[MACE-MPA-0 (machine-learned potential)] BaSrMg4Cu2In2 (P4mm), 2 + 2 superlattice: volume = 26 Å³ per atom